wurtzite-stannite Cu2HgGeS4 in Pmn2_1, no. 31, substitutional bismuth impurity at the germanium site (Bi_Ge), 1 in 4; DFT (r2SCAN); cell length a 7.762 Å; unit-cell parameter b 6.641 Å; lattice parameter c 6.383 Å; ⟨d_NN⟩ (dopant site, 4-fold coordination) 2.633 Å; per-atom volume change ΔV/V_0 3.341 %
Cs6Ag3AuI2 in C2, no. 5; PBE0; calculated bandgap 2.74 eV
Mn2IrAl in F-43m; r2SCAN+rVV10; density of states N(E) averaged over approximately E_F ± 0.4 eV 0.330 states/eV per atom; largest on-site spin moment 4.002 Bohr magnetons
Al2BPAs2 in P3m1; DFT (r2SCAN); cell length a 3.759 Å; lattice parameter c 9.386 Å
TiMoW4PtAl in Pm; DFT (r2SCAN); ΔE_f -0.15 eV/atom
Hf6GaBi2(10-10) surface in P-62m, no. 189, 19.7 Å film; DFT (LDA) (remark: doubtful: it includes the strain energy of another functional's geometry); specific surface energy 1.58 J/m2
CaYPt4Sn2 in P-6m2, no. 187; hybrid DFT (HSE06) (remark: doubtful: it includes the strain energy of another functional's geometry); ΔE_f -1.03 eV/atom
ordered Sr4Te0.5Se2.5 in C2/m, no. 12; DFT (r2SCAN); ΔE_f -1.94 eV/atom
La2ZrPd9 in P4/mmm, neutral La interstitial, 24-atom cell, from the pure elements; MACE-MPA-0 (machine-learned potential); formation energy 3.77 eV
ordered Ta0.75Nb2.25Cr in Pm-3m, no. 221; DFT-PBEsol; density of states N(E) averaged over approximately E_F ± 0.4 eV 1.193 states/eV per atom; energy of mixing ΔE_mix (reference states: Nb3Cr and Ta3Cr, both in space group Fm-3m) 14.90 meV atom⁻¹
Sr2RuCo3Ge4 in C222, no. 21, substitutional iron impurity at the cobalt site (Fe_Co) (site 2 of 3), 1 in 9; hybrid DFT (HSE06); density of states N(E) averaged over approximately E_F ± 0.4 eV 0.290 states/eV per atom
inverse perovskite Ca3SnO, substitutional arsenic impurity at the tin site (As_Sn), 1 in 8; DFT (r2SCAN) (remark: doubtful); substitution energy -0.41 eV
PbMn2O6(11-20) surface in P-31m, no. 162, 9.8 Å film; PBEsol+DMFT (remark: not the ground state); largest screened d-shell local moment in the paramagnetic phase 2.753 Bohr magnetons; highest instantaneous on-site magnetic moment of the d electrons 3.009 Bohr magnetons
KNa2YCl6 in R3, Te substituting for Cl (site 1 of 2), 1 in 18; DFT (r2SCAN); substitution energy 3.48 eV
PdSnSe4 in C2/m, no. 12, ultrathin sheet, 1 layer; PET-MAD-S 1.6 (machine-learned potential) (remark: doubtful: it includes the strain energy of another functional's geometry); ΔE_f -0.31 eV/atom
ZnGeP2 in C2; DFT (r2SCAN); Debye temperature from elastic wave velocities 442.3 K; vs measured: ZnGeP2 (chalcopyrite, I-42d): Debye temperature = 428 K (calorimetric, 0 K value, low-temperature specific heat)
MgCdTeS in Cm; DFT (LDA) (remark: doubtful); directionally averaged hole effective mass (harmonic mean) 0.615 m_0
Pt6Ag5(100) surface in C2/m, no. 12, 22.1 Å film; DFT (r2SCAN); specific surface energy 1.80 J/m2
LaPt2PdSi2(10-10) surface in P-3m1, no. 164, 10.9 Å film; PET-OMAD-S (machine-learned potential); specific surface energy 1.71 J/m2
YbMn2Ge2 in I4/mmm, (100) surface, 3.9 Å film; PBEsol+SOC; work function Φ 4.15 eV
V2Te3 in R-3c, neutral V vacancy, 30-atom cell; hybrid DFT (HSE06); total spin magnetic moment of the cell 1.52 Bohr magnetons; largest on-site spin moment 2.404 Bohr magnetons
Pt2NiAg(110) surface in P4/mmm, no. 123, 7.7 Å film; DFT-PBEsol; mean distance to the closest neighbouring atom 2.592 Å; vertical distance between the film's topmost and bottommost nuclei 6.125 Å; shortest interatomic distance d_min 2.512 Å
ordered Cd0.5Zn0.5O(010) surface in Cmc2_1, no. 36, 12.6 Å film; r2SCAN+D3(BJ); specific surface energy 1.47 J/m2
HfVCo4 in F-43m, neutral Co vacancy, 24-atom cell, from the pure elements; DFT-PBEsol; formation energy 2.04 eV